First-principles data

formula	case	functional	remark	result
N dangling bond (two Si back-bonds) carrying added H in the interface region of Si3N4 on polar Al0.25Ga0.75N	a-Si3N4, 5.4 Å from interface 1 on metal-polar Al0.25Ga0.75N(0001)	HSE06 hybrid DFT	one site in one model; a lower structure may be missing; not checked against measurements	hydrogen binding energy referenced to the isolated atom (Fermi energy at the center of the Al0.25Ga0.75N bandgap, positive if favorable) 4.76 eV; H binding energy Eb (free-atom reference, positive if bound, EF at the Al0.25Ga0.75N CBM) 2.99 eV
O-deficient site (V_O) with added H close to the a-Al2O3/a-SiO2 interface	z = 2.6 Å into amorphous Al2O3, with z = 0 at interface 1	r2SCAN meta-GGA	one site in one model; includes a wider rearrangement of the stack; a lower structure may be missing; the passivant doesn't stay bonded at the defect; its depth differs with its charge; not checked against measurements	H binding energy with EF at the valence band edge of a-Al2O3 (free-atom reference, positive = bound) 3.83 eV
N_O-H complex near the a-Al2O3/a-InGaZnO4 interface	z = 2.7 Å into amorphous InGaZnO4, with z = 0 at interface 2	HSE06 hybrid DFT	one site in one model; the defect moves or rebonds away from this site; an unsure charge correction; includes a wider rearrangement of the stack; not checked against measurements	energy released on binding a free H atom, with the defect in charge state +4 both before and after 2.91 eV
C_O-H complex near the a-Al2O3/a-InGa3Zn2O8 interface	z = 1.0 Å into amorphous InGa3Zn2O8, with z = 0 at interface 1	r2SCAN meta-GGA	one site in one model; includes a wider rearrangement of the stack; not checked against measurements	energy released on binding a free H atom, with the defect in charge state 0 both before and after 3.03 eV
N on O's site with added H near the interface of amorphous Al2O3 on β-Ga2O3(-201)	β-Ga2O3, d = 1.1 Å from interface 1	r2SCAN meta-GGA	one site in one model; not checked against measurements	energy released on binding a free H atom, with the defect in charge state 0 both before and after 4.15 eV; binding energy (positive if bound) relative to a free H atom (Fermi level at mid-gap of β-Ga2O3) 4.15 eV; binding energy (positive if bound) relative to a free H atom (Fermi level at the CBM of β-Ga2O3) 3.29 eV
an N vacancy with added H near the interface of Si3N4 on the polar faces of GaN	1.4 Å into the amorphous Si3N4 from interface 2, the N face, (000-1), of GaN against Si3N4	HISS	one site in one model; the passivant doesn't stay bonded at the defect; its depth differs with its charge; not checked against measurements	binding energy (BE) relative to gas-phase atomic H (EF − E_VBM = 0 in GaN, positive means bound) 6.35 eV; hydrogen binding energy referenced to the isolated atom (Fermi energy at the center of the GaN bandgap, positive if favorable) 4.32 eV
normal Si–Si bond plus one extra H atom near the interface of SiO2 with strain-relaxed Si0.5Ge0.5(001)	d_int = 0.7 Å (in Si0.5Ge0.5, from interface #2)	HISS	one site in one model; the passivant doesn't stay bonded at the defect; not checked against measurements	H binding energy Eb (free-atom reference, positive if bound, EF at the Si0.5Ge0.5 CBM) 1.54 eV
an S vacancy with added H near the interface of amorphous HfO2 on monolayer MoS2	1.5 Å into the monolayer MoS2 from interface 1	r2SCAN+rVV10	one site in one model; not checked against measurements	energy released on binding a free H atom, with the defect in charge state -2 both before and after 2.59 eV
C on Si's site with added H near the interface of SiO2 on Si0.75Ge0.25(001) strained to Si	d_int = 3.5 Å (in Si0.75Ge0.25, from interface #1)	HSE06 hybrid DFT	one site in one model; not checked against measurements	energy released on binding a free H atom, with the defect in charge state 0 both before and after 2.01 eV; binding energy (BE) relative to gas-phase atomic H (EF − E_VBM = 0 in Si0.75Ge0.25, positive means bound) 2.01 eV; hydrogen binding energy referenced to the isolated atom (Fermi energy at the center of the Si0.75Ge0.25 bandgap, positive if favorable) 2.01 eV; H binding energy Eb (free-atom reference, positive if bound, EF at the Si0.75Ge0.25 CBM) 2.29 eV
C_O-H complex near the a-SiO2/a-InGaZnO4 interface	z = 2.2 Å into amorphous InGaZnO4, with z = 0 at interface 2	HISS	one site in one model; includes a wider rearrangement of the stack; an unsure charge correction; not checked against measurements	energy released on binding a free H atom, with the defect in charge state +3 both before and after 4.36 eV; energy released on binding a free H atom, with the defect in charge state +2 both before and after 2.38 eV; energy gain on capture of a free H atom (positive if bound), Fermi level at the a-InGaZnO4 conduction band minimum 2.72 eV
P on Si's site with added H near the interface of nitrided SiO2 on the polar faces of 4H-SiC	5.8 Å deep on the 4H-SiC side of interface 1, nitrided SiO2/Si-face 4H-SiC(0001)	HISS	one site in one model; the passivant doesn't stay bonded at the defect; not checked against measurements	H binding energy EB w.r.t. the free atom in the p-type limit (EF at the VBM of 4H-SiC, positive means bound) 1.51 eV
an O vacancy with added H near the interface of SiO2 on the polar faces of GaN	1.4 Å into the amorphous SiO2 from interface 2, the N face, (000-1), of GaN against SiO2	HSE06 hybrid DFT	one site in one model; not checked against measurements	energy released on binding a free H atom, with the defect in charge state 0 both before and after 0.81 eV
an O vacancy with added H near the interface of amorphous ZrO2 on amorphous Al2O3	0.1 Å into the amorphous Al2O3 from interface 1	r2SCAN meta-GGA	one site in one model; includes a wider rearrangement of the stack; a lower structure may be missing; the passivant doesn't stay bonded at the defect; its depth differs with its charge; not checked against measurements	H binding energy with EF at the valence band edge of a-ZrO2 (free-atom reference, positive = bound) 4.87 eV; dissociation energy for release of a free H atom, EF at midgap of a-ZrO2 2.88 eV
N dangling bond (back-bonded to two Si atoms) with added H near the Si3N4/Si(001) interface	z = 3.1 Å into amorphous Si3N4, with z = 0 at interface 1	HISS	one site in one model; a lower structure may be missing; not checked against measurements	energy released on binding a free H atom, with the defect in charge state 0 both before and after 4.87 eV; H detachment energy to a free atom (electron chemical potential at the Si valence band top, positive if bound) 4.68 eV; binding energy Eb with respect to a free H atom (EF at Si mid-gap, Eb > 0 if bound) 3.98 eV; BE relative to gas-phase atomic H (EC − EF = 0 in Si, positive = favorable binding) 3.27 eV
In_Si–H complex near the SiO2/Si(001) interface (model 3)	at a depth of 3.4 Å in the Si from interface 1	HISS	one site in one model; the passivant doesn't stay bonded at the defect; its rebonding leaves an atom further out short of a bond; its depth differs with its charge; not checked against measurements	energy released on binding a free H atom, with the defect in charge state -1 both before and after 0.83 eV
an O vacancy with added H near the interface of amorphous La2O3 on amorphous SiO2	1.6 Å into the amorphous SiO2 from interface 1	r2SCAN meta-GGA	one site in one model; a nearby site is lower; a lower state of another sort isn't counted; the passivant doesn't stay bonded at the defect; its depth differs with its charge; not checked against measurements	energy released on binding a free H atom, with the defect in charge state +1 both before and after 4.85 eV